Calculated properties

1. C14H15NO5S (Cc, no. 9): r2SCAN+rVV10 mean atomic volume 9 Å^3/atom
2. In15GaSn4 intermetallic (P4/mmm, no. 123): DFT-r2SCAN mean atomic volume 26 Å^3/atom
3. Fe3Ir4Al8 intermetallic (Pm-3m, no. 221): DFT-r2SCAN mean atomic volume 13 Å^3/atom
4. Sc8PTe3S3 (R-3m, no. 166): DFT-r2SCAN mean atomic volume 22 Å^3/atom